Computed values

## Sr4Zn2Ta2O11 (010) (Cm, no. 8)
r²SCAN results
remark: perhaps lowered by a distortion
surface formation energy: 1.0 J m⁻²

## Nb4Pt4In3Ga (310) (P-43m, no. 215)
r2SCAN+rVV10 results
surface formation energy: 2.5 J m⁻²

## Rb4NaVWO4F8 (110) (Pmm2, no. 25)
r2SCAN+rVV10 results
remark: may be polar
surface formation energy: 0.5 J m⁻²

## Mg3In28CrN32 (0001) (P3m1, no. 156), ISPIN = 1
r²SCAN results
remark: may be polar
surface formation energy: 1.9 J m⁻²

## Ba4TiBi4 (P42/nmc), (110) surface
r2SCAN+rVV10 results
surface formation energy: 0.4 J m⁻²

## Nb6O (Fddd), (110) surface
r²SCAN results
surface formation energy: 2.4 J m⁻²

## Ba2CdS2F2 (P42/nmc), (104) surface
r²SCAN results
surface formation energy: 0.5 J m⁻²

## Ti3Nb2B4C4 (R-3m), (0001) surface
GGA-PBEsol results
surface formation energy: 1.9 J m⁻²

## BaSr4Te5 (112) (I4/mmm, no. 139)
r2SCAN+rVV10 results
surface formation energy: 0.5 J m⁻²

## U2Co3Be (21-30) (P63/mmc, no. 194), ISPIN = 1
GGA-PBEsol results
surface formation energy: 2.8 J m⁻²

## Ca2AlNbO6 (10-14) (R-3, no. 148)
r²SCAN results
surface formation energy: 1.5 J m⁻²

## Ba23HgSb8(BO3)8 (01-12) (P3m1, no. 156)
r²SCAN results
surface formation energy: 0.6 J m⁻²

## NiAs-type PtSn (20-21) (P63/mmc, no. 194)
r²SCAN results
surface formation energy: 1.2 J m⁻²

## ZrGe8Si3Se24 (11-1) (P1, no. 1)
r2SCAN+rVV10 results
remark: may be polar
surface formation energy: 0.6 J m⁻²

## Ir2Cu3Ge2 (011) (Ibam, no. 72)
r²SCAN results
remark: perhaps lowered by a distortion
surface formation energy: 1.4 J m⁻²

## Cu3VTe4 (P3m1), (0001) surface
r2SCAN+rVV10 results
surface formation energy: 0.4 J m⁻²